a-In-Ga-Zn-O (In:Ga:Zn = 1:3:6) containing an H_i defect by HSE06 hybrid DFT (remark: a learned potential made the glass; probably too shallow; leaves out levels buried in the valence band) -> σ of the occupied KS level of H over sites, charge -1 0.18 eV
a-SiCN:H with 39 at.% H (modeled as Si36N22C28H54), reaction Si-CH3 + NH3 → Si-NH2 + CH4 of one molecule with one Si-CH3 bond, single typical site: bond length 1.87 Å, Si under attack with 1 N and 3 C neighbors, departing C with 3 H and 1 Si neighbors and angles to the bond of 105°, 113° and 116° by r²SCAN on r²SCAN+rVV10 geometries (remark: not checked against measurements; the glass is a bond-switching model) -> ΔE(free molecule + empty glass → pre-reaction complex) 1.62 eV
Si(100)(2×1) with two H atoms per dimer (one on each Si), etch step (*Si)2(*SiH)Si(CH3) + H2O(g) → (*Si)2Si(CH3)(OH) + *SiH2 (H2O breaking the Si-Si dimer bond), 1.18 nm² slab model by r²SCAN+rVV10 (remark: this method missed its lab check on barriers) -> energy barrier from the adsorbed reactants to the transition state 1.54 eV, ETS (relative to separated reactants) 1.33 eV, activation energy of the reverse reaction 2.04 eV, overall reaction barrier, taken as the greatest climb from any state to one after it 1.54 eV
intermediate of the gas-phase silylation Rh(cod)Cp + SiH4 → Rh(SiH3)(cod) + CpH, singlet, whose only reacting bonds are the old Rh-C and the new Rh-Si; cod: 1,5-cyclooctadiene by ωB97X-D3(BJ) -> scissile Rh–C bond distance 2.15 angstrom, bond order (Mayer) of the Rh–C bond broken on going from reactants to products 1.03, scissile H–Si bond distance 2.15 angstrom, bond order (Mayer) of the H–Si bond broken on going from reactants to products 0.21, Rh–Si separation for the bond created by the reaction 2.28 angstrom, Mayer bond order for the rhodium–silicon bond established in the course of the reaction 0.91
homogeneous gas reaction in which B(CH3)3 and Si2H6 swap ligands to yield BH(CH3)2 and CH3SiH2SiH3 by transition-state theory with Eckart tunneling on ωB97M-V//ωB97X-D3(BJ) (remark: not checked against measurements) -> decadic logarithm of the reaction rate constant in cm³ per molecule per second at 100 °C in the high-pressure limit -31.1, decadic logarithm of the reaction rate constant in cm³ per molecule per second at 200 °C in the high-pressure limit -27.7, decadic logarithm of the reaction rate constant in cm³ per molecule per second at 300 °C in the high-pressure limit -25.4, decadic logarithm of the reaction rate constant in cm³ per molecule per second at 400 °C in the high-pressure limit -23.7
ZrO2(100) thin-film capacitor (tetragonal P42/nmc polymorph) with Si-terminated CoSi2(001) electrodes at zero bias (short circuit), 8 cation planes thick, clamped to the polar phase's lattice, pseudocubic indices, fourfold axis in the plane along the polar phase's long axis, fluorite-type CoSi2 strained to fit the film, abrupt single-domain model by PBEsol on r²SCAN+rVV10 geometries (remark: not checked against measurements; the film's middle turned polar) -> absolute value of the out-of-plane field Ez in the film 0.1 MV/cm
gas-phase transition structure for abstraction by Cl from Al(CH3)2Cl, forming Al(CH2)(CH3)Cl and HCl, doublet reaction channel by ωB97X-D3(BJ) -> absolute value of the imaginary frequency 278 cm-1, bond length d_Al–Cl of the additional bond between the two reacting species 2.56 angstrom, MBO(Al–Cl) for the additional bond between reactants 1 and 2 0.39, Hirshfeld charge of the first reactant fragment 0.03 e, total spin population on the atoms of the first reactant 0.86
(101)-oriented α-cristobalite SiO2 with a single-silanol surface concentration of 4.9 × 10¹⁴ cm⁻², surface O atom (bonded to H, and to O of the adsorbate; accepting an H bond from O, donating an H bond to O; 0.1 Å above the adsorbate-free surface's top heavy atom) beside reacted atomic O (turned into HO2 (with OH from the slab, on Si)), surface concentration Γ = 0.61 nm⁻² by r²SCAN on r²SCAN+rVV10 geometries (remark: other products may be lower) -> Bader charge on O in the ground state -0.69 e
SiOC(CF3)(CHC(CF3)(O)) adsorbate on Rh(111) by rev-vdW-DF2 -> d_max(C-F) within the adsorbate 1.36 angstrom
the gas-phase abstraction SiH(CH3)3 + OH → SiH(CH2)(CH3)2 + H2O by ωB97M-V//ωB97X-D3(BJ) -> Eckart transmission coefficient for the highest-energy transition state at 100 °C 1.2, Eckart transmission coefficient for the highest-energy transition state at 200 °C 1.1, Eckart transmission coefficient for the highest-energy transition state at 300 °C 1.1, Eckart transmission coefficient for the highest-energy transition state at 400 °C 1.1
rutile polymorph of TiO2, (100) film at -1% biaxial strain, space group Pnnm by DD-PBE0 on r²SCAN+rVV10 geometries (remark: not checked against measurements) -> calculated band gap 3.06 eV
non-crystalline HfO2 with 6.7 surface OH groups per square nanometer, tetrakis(tert-butoxo)hafnium adsorbed on a full inhibitor layer of trimethoxy(propyl)silane (bound by Si(nPr)(OMe)3 + H* → SiC5H13O2* + CH4O; 2.5 per nm²), slab cell with a surface area of 1.19 nm² by transition-state theory on r²SCAN+rVV10 (remark: not checked against measurements; crowded by its periodic images; one patch of a glass that a learned potential made; with estimated vibrations) -> log10 k_des (k_des in s⁻¹) for desorption of the intact molecule at 150 °C 11.2